Computed values

Task: estimate the HISS result for a Sr_Ba center in BaHfS3 (space group R-3c) (site fraction 1/6).
Answer: computed widest gap near the Fermi level 2.416 eV and computed gap between filled and empty levels 2.416 eV